Calculations on a rhenium atom occupying a molybdenum lattice site in tetragonal MoSi$_2$ (molybdenum disilicide) in I4/mmm, No. 139 with RPBE (remark: not checked against measurements) yield a relative formation energy of Re (most stable site = 0) under extreme Mo-rich conditions, at which a native defect forms at no energy cost of 0.00 eV, a relative formation energy of Re (most stable site = 0) under extreme Si-rich conditions, at which a native defect forms at no energy cost of 0.00 eV and an E$_f$ − E$_f$,min for Re sites at mid-range chemical potentials of 0.00 eV.
With RPBE, we obtain for a rhenium atom occupying a nickel lattice site in cubic NiAl (nickel monoaluminide) in Pm-3m, No. 221 (remark: not checked against measurements) a relative formation energy of Re (most stable site = 0) under extreme Ni-rich conditions, at which a native defect forms at no energy cost of 0.00 eV, a relative formation energy of Re (most stable site = 0) under extreme Al-rich conditions, at which a native defect forms at no energy cost of 0.00 eV and an E$_f$ − E$_f$,min for Re sites at mid-range chemical potentials of 0.00 eV.
Calculations on a rhenium atom occupying an aluminum lattice site in cubic Al$_3$Sc (scandium trialuminide) in Pm-3m, No. 221 with r2SCAN meta-GGA (remark: not checked against measurements) yield a relative formation energy of Re (most stable site = 0) under extreme Al-rich conditions, at which a native defect forms at no energy cost of 0.54 eV, a relative formation energy of Re (most stable site = 0) under extreme Sc-rich conditions, at which a native defect forms at no energy cost of 0.00 eV and an E$_f$ − E$_f$,min for Re sites at mid-range chemical potentials of 0.00 eV.
With r2SCAN meta-GGA, we obtain for a rhenium atom occupying a silicon lattice site in orthorhombic TiSi$_2$ (titanium disilicide) in Fddd, No. 70 (a < b < c) (remark: not checked against measurements) a relative formation energy of Re (most stable site = 0) under extreme Ti-rich conditions, at which a native defect forms at no energy cost of 0.38 eV, a relative formation energy of Re (most stable site = 0) under extreme Si-rich conditions, at which a native defect forms at no energy cost of 5.87 eV and an E$_f$ − E$_f$,min for Re sites at mid-range chemical potentials of 3.13 eV.